Simulation summary

compound	space group	functional	remark	formation energy per atom [eV atom⁻¹]
IrPtGe2Si2	R-3m	MACE-MPA-0 (machine-learned potential)	-	-0.4
antiperovskite SnBa$_3$O	-	mBEEF	-	-1.6
Hg$_2$Cd$_3$Se$_4$Te	R3m, no. 160	PET-OMAD-S+D3(BJ) (machine-learned potential)	-	-0.3
Bi2Se5	C2/m	r²SCAN+D3(BJ)	doubtful: it includes the strain energy of another functional's geometry	-0.1
Pb$_6$S$_2$SeTe$_3$	C2/m, no. 12	DFT-r2SCAN	-	-0.6
Al$_4$Cu$_3$Ni	Cmmm, no. 65	DFT-PBEsol	-	-0.3
Mg2Hg3Zn2Te7	R3m	DFT-HSE06	-	-0.6
Al$_2$CoAu$_2$MnTi$_2$	P-4m2, no. 115	DFT-PBEsol	doubtful	-0.4